Calculated properties

| Crystal | Space group | System | Theory | Remark | Result |
|---|---|---|---|---|---|
| gas-phase dissociative electron attachment e⁻ + SiBr(OMe) → SiBr⁻ + OCH3 | - | - | CCSD(T)//ωB97X-D3(BJ) | not checked against measurements | thermochemical threshold at 0 K 3.43 eV |
| amorphous indium zinc oxide with an atomic In:Zn ratio of 1:3 | - | O atom (bonded to 1 In and 4 Zn; 3.98 Å from the defect) at an O vacancy holding one H (charge +1; as H on metal; the missing O was bonded to 1 In and 3 Zn; nearest metals Zn at 1.9 Å, Zn at 2.0 Å, In at 2.3 Å, Zn at 2.4 Å and Zn at 3.1 Å) | LAK on r2SCAN geometries | such values missed their lab check; a learned potential made the glass; the sign means little, as η is near 1 | nuclear quadrupole coupling constant C_Q of ¹⁷O 1.51 MHz |
| gas-phase ligand exchange Ru(C2H5)Cp(CO)2 + Al(CH3)2Cl → RuCpCl(CO)2 + Al(C2H5)(CH3)2 | - | - | r2SCAN-D4//ωB97X-D3(BJ) | not checked against measurements | 298 K reaction enthalpy 97.7 kJ mol⁻¹ |
| GaAs (gallium monoarsenide) | - | O_As defect, in its lowest form at each charge | HSE | - | hydrostatic strain-induced shift in formation energy for charge state q = +1 at ΔV/V = -1.5%, with EF at the valence band maximum -94 meV; hydrostatic strain-induced shift in formation energy for charge state q = +1 at ΔV/V = +1.5%, with EF at the valence band maximum 87 meV; strain-induced change in formation energy of the defect in charge state +1 with the Fermi level at the valence band maximum, most favourable orientation, (001) biaxial strain of -2% -85 meV; strain-induced change in formation energy of the defect in charge state +1 with the Fermi level at the valence band maximum, most favourable orientation, (001) biaxial strain of +2% 253 meV; E_form(ε = -1%) − E_form(ε = 0), uniaxial σ ∥ [110], q = +1, EF = EV, lowest-energy orientation -15 meV; E_form(ε = +1%) − E_form(ε = 0), uniaxial σ ∥ [110], q = +1, EF = EV, lowest-energy orientation 25 meV |
| amorphous indium zinc oxide with an atomic In:Zn ratio of 1:1 | - | O atom (bonded to 3 In and 1 Zn; 2.83 Å from the defect) at an O vacancy holding one H (charge +1; as H on metal; the missing O was bonded to 4 In; nearest metals In at 2.1 Å, In at 2.1 Å, In at 2.4 Å, In at 2.5 Å and In at 3.6 Å) | LAK on r2SCAN geometries | such values missed their lab check; a learned potential made the glass | nuclear quadrupole coupling constant C_Q of ¹⁷O 1.72 MHz |
| antiferroelectric lead(II) zirconate | - | Y_Pb defect, on the 4h site with 8 O neighbours at a mean 2.73 Å, in the growth that favours it most, with chemical potentials relative to the elements of -6.21 eV for Y and 0 eV for Pb | r2SCAN with HSE06 band edges | not checked against measurements | energy of formation for net charge +1 with the electron chemical potential at the VBM -1.47 eV; energy of formation for net charge -1 with the electron chemical potential at the VBM 5.64 eV; formation energy with the Fermi level at midgap 0.45 eV |
| amorphous In-Ga-Zn-O (In:Ga:Zn = 3:1:2) | - | O atom (neighbours Ga at 1.88 Å (which has 4 O), Zn at 1.96 Å (4 O), In at 2.22 Å (6 O), In at 2.33 Å (5 O); 4.13 Å from the defect) at an O vacancy holding one H (charge 0; as H on metal; the missing O was bonded to 2 In, 1 Ga and 1 Zn; nearest metals Zn at 1.9 Å, Ga at 2.0 Å, In at 2.1 Å, In at 2.2 Å and Ga at 3.7 Å) | r²SCAN | a learned potential made the glass; it may ionize in a larger cell; this form is never the stable one in HSE06 | s contribution to the local spin moment in the PAW sphere 0.006 electrons; p-orbital spin population in the atom's PAW sphere 0.031 electrons |
| the reaction RhH(PF3)4(g) + SiH3N(CH3)2(g) → RhSi(s) + 4 PF3(g) + CH3NCH2(g) + 5/2 H2(g) | - | - | r2SCAN+rVV10//rev-vdW-DF2 | this method missed its lab check, putting depositions too far uphill | reaction energy without zero-point or thermal corrections 2.54 eV; reaction free energy ΔG(T = 200 °C, pi = 1 bar for each gas) -1.63 eV; reaction free energy ΔG(T = 300 °C, pi = 1 bar for each gas) -2.40 eV; reaction free energy ΔG(T = 400 °C, pi = 1 bar for each gas) -3.15 eV |
| amorphous In-Ga-Zn-O (In:Ga:Zn = 1:3:2) | - | Zn atom (neighbours O at 1.96, 1.98 and 2.06 Å; H at 1.67 Å; nearest metal In at 2.92 Å; 1.67 Å from the defect) at interstitial H (charge -1; as H on metal; nearest metals Zn at 1.7 Å, In at 1.8 Å, Ga at 2.8 Å, In at 3.2 Å and Zn at 3.2 Å) | LAK ΔSCF on r2SCAN geometries | not checked against measurements; a learned potential made the glass; the structure isn't a minimum in HSE06; usually not the lowest form at this charge; without the cell's charged background, about 0.2 eV higher per unit of positive charge | Zn 2p BE shift vs. mean Zn BE of the defect-free film 0.17 eV |
| the aqueous cleavage of the Si-N bond of Si(NH2)3-NHSiH3 (a cluster model of silicon nitride) by OH⁻ | - | 3 further explicit waters, etchant at 1 mol/L, an alternative to the lowest path found, associative path | r2SCAN-D4/SMD//B3LYP-D4 | this method missed its lab check; ωB97M-V's Si-N barriers are far below those from measured etch rates | effective activation Gibbs energy at 25 °C (maximum rise above the lowest preceding minimum, reactants included) 60.3 kJ mol⁻¹ |
| CH₃CC* → CH₂CC* + H* on the Sc/Si-terminated ScSi(010) surface (lattice constants c < a < b) | - | - | r2SCAN+rVV10//rev-vdW-DF2 | the same calculation in rev-vdW-DF2 missed its lab check | reaction barrier measured from the adsorbed reactant 0.86 eV |
| cerium-doped Hf₀.₅Zr₀.₅O₂, monoclinic P21/c polymorph, 6.25% cation-site doping | - | clamped to the polar phase's (111) plane at 0% biaxial strain, in its own lowest orientation, one quasi-random Hf15Zr15Ce2O64 cell | r2SCAN+rVV10 | not checked against measurements; the monoclinic phase is strongly distorted | shortest axis of the pseudocubic unit cell 5.090 Å; second-longest pseudocubic lattice parameter 5.197 Å; longest pseudocubic lattice constant 5.404 Å |
| LiAg₂Ge | Fm3̄m, cubic | r2SCAN structure | LAK + Boltzmann transport with a constant mean free path | the same calculation in r2SCAN missed its lab check | Hall carrier concentration nH at 295 K (from the magnitude of the mean RH) 3.02 ×10²² cm⁻³; 295 K Hall mobility per nm of MFP 1.78 cm² V⁻¹ s⁻¹ |
| Si2Cl6 adsorbed on chlorinated monoclinic HfO2(-111), with 2.3 terminal Cl and 6.9 bridging Cl per nm² | - | coverage 0.76 per nm², intact | r2SCAN+rVV10 | not checked against measurements | binding energy to the surface (negative if bound) -0.46 eV |
| a free-standing (100) film of 6 cation layers cut from cubic (Fm-3m) ZrO2 | - | bare, held to its symmetry | r2SCAN+rVV10 | not checked against measurements; keeps its phase only while its symmetry is held | separation of cation layers 1 and 2 (layer 1 outermost, mean of the two faces) 2.468 Å; separation of cation layers 2 and 3 (layer 1 outermost, mean of the two faces) 2.566 Å; separation of cation layers 3 and 4 (layer 1 outermost, mean of the two faces) 2.533 Å |
| AlN (aluminium nitride) | - | (Va_Al + Be_Al) complex, net spin 0 μB at charge -2 and 1 μB at charge -3 | r²SCAN | the spin is unsure; may be a broken-symmetry spin state; the pair isn't bound at some charges; such energies were too low in their lab check | vertical emission energy for radiative capture of an electron by the defect in charge state -2 1.92 eV; optical ionization energy (vertical) for electron detrapping from charge -3 3.08 eV; vertical emission energy for radiative hole capture at charge state -3 1.83 eV; vertical absorption energy for exciting a valence band electron to the defect at charge -2 2.99 eV |
| the reaction CN* → C* + N* on W(110) | - | - | rev-vdW-DF2 | - | length of the breaking C-N bond in the transition state 1.85 Å; ν‡ (magnitude of the imaginary frequency, fixed slab) 516 cm-1; net adsorbate charge at the transition state from Bader analysis -1.92 e; zero-point energy correction to the forward activation energy -0.07 eV |
| 4H-carborundum | - | Co_C defect, 4H polytype, quasi-cubic (k) C site, charge -1, Co relaxed off the site, like an interstitial beside a vacancy, no free-carrier scattering, 1e20 defects/cm³, averaged over directions | HSE06 (partly with r2SCAN force constants) + T-matrix and Boltzmann transport | the same calculation in r2SCAN missed its lab check on dopants that give free carriers; from a small supercell, whose images affect the defect strongly | κL (300 K, defect mass perturbation only) 243 W/m-K |
| amorphous SiO₂ with a monoclinic HfO₂(001) overlayer | - | O vacancy (charge +1; spin moment 1 μB; 1.5 Å into the monoclinic HfO2 from the interface; nearest its centre are Hf at 2.2 Å, Hf at 2.2 Å and O at 2.4 Å) in a stack | PBEsol on HSE06 geometries | atoms' shifts narrowly missed their lab check; one small model of the interface | defect-induced initial-state Hf 4f core-level shift for one atom 3.9 Å from the defect center 0.23 eV |
| amorphous In-Ga-Zn oxide (In:Ga:Zn = 5:1:6) | - | In atom (bonded to 5 O; 3.86 Å from the defect) at an O vacancy (charge 0; the missing O was bonded to 1 In and 3 Zn; nearest metals In at 1.5 Å, Zn at 1.8 Å, Zn at 1.9 Å, Zn at 2.6 Å and Zn at 3.0 Å) | HSE06 on r2SCAN geometries | such values missed their lab check, which had only other elements; a learned potential made the glass | quadrupole coupling constant C_Q of ¹¹⁵In 270 MHz |
| gas-phase dissociation SnMe2⁺ → SnMe⁺ + CH3 | - | - | ωB97M-V//ωB97X-D3(BJ) | not checked against measurements | ΔE_diss(0 K) 1.43 eV |
| RhHCl₂ + H → RhCl₂ + H₂ reaction with all species adsorbed on Rh(111) | - | - | harmonic transition-state theory on RPBE//rev-vdW-DF2 | only an estimate, as no saddle converged | log10 of the forward rate constant in site⁻¹ s⁻¹ at 200 °C and unit coverages 7.8; log10 of the forward rate constant in site⁻¹ s⁻¹ at 300 °C and unit coverages 8.8; log10 of the forward rate constant in site⁻¹ s⁻¹ at 400 °C and unit coverages 9.4; log10 of the reverse rate coefficient in s⁻¹ per surface site at 300 °C, for unit coverages of the reacting species 12.3 |
| InAl₇N₈ | Cm, monoclinic | Zr_Al defect, an ordered alloy, on the 4b site with 4 N neighbours at a mean 1.90 Å, with chemical potentials relative to the elements of -3.96 eV for Zr and -3.06 eV for Al | r2SCAN with HSE06 band edges + a polaron self-interaction correction | not checked against measurements | energy of formation for net charge 0 with the electron chemical potential at the VBM 2.70 eV |
| the aqueous cleavage of the Si-O bond of Si(OH)3-OSiH3 (a cluster model of SiO2) by HF with H3O⁺ | - | 3 further explicit waters, etchant at 1 mol/L, its parts already together, associative path | ωB97M-V/C-PCM//B3LYP-D4 | this method missed its lab check | effective activation Gibbs energy at 25 °C (maximum rise above the lowest preceding minimum, reactants included) 73.5 kJ mol⁻¹; log₁₀(k_TST/s⁻¹) per bond (25 °C, [preassociated etchant] = 1 M) -0.1 |